Calculated properties

Compound  Symmetry  Case  Theory  Mean distance to the nearest neighbour [Å]  Height between the outermost atoms [Å]  Mean spacing of the layers [Å]
Pt<sub>3</sub>Se<sub>4</sub>Te<sub>2</sub>  P3m1  2D slab, number of layers: 2  PBE+D3(BJ)  2.581  27.21  14.67